CTi (No. 225), V_Ti–He complex, He environment: 5 Ti + 14 C, off-lattice host C by PBEsol on rescaled r²SCAN geometries (remark: not checked against measurements; the lone vacancy reconstructs, with host C displaced off the lattice sites) => binding energy Eb between the vacancy and the He interstitial (zero-point vibrations omitted, positive if binding is favourable) 2.91 eV, zero-point-corrected vacancy binding energy E_bind of interstitial He (ZPE from r2SCAN, positive when binding is favorable) 2.92 eV